{"formula": "sodium silver chloride NaAgCl2", "sg": "Pmmn, No. 59", "case": "superlattice, 2/2 stacking", "xc": "GGA-PBEsol", "mean electron mass [electron masses]": 0.34}
{"formula": "intermetallic RuIr", "sg": "P4/mmm, No. 123", "case": "superlattice, 1/1 stacking", "xc": "GGA-PBE", "density of states within about 0.4 eV of the Fermi level [states/eV per atom]": 0.967, "Drude plasma energy (mean over directions) [eV]": 9.710, "Drude plasma energy (in the basal plane) [eV]": 9.771, "Drude plasma energy (along c) [eV]": 9.585, "resistivity times mean free path, ρλ (mean over directions) [10⁻¹⁶ Ω m²]": 3.990, "resistivity times mean free path, ρλ (in the basal plane) [10⁻¹⁶ Ω m²]": 3.918}